Calculated properties

At the PBE+D3 level, a neutral As-site vacancy (V_As) in CuPt-ordered Ga₂AsSb in R3m (calculated in a cell of 28 atoms) shows an electronic DOS in a window of about ±0.4 eV centered on the Fermi energy of 0.234 states/eV per atom.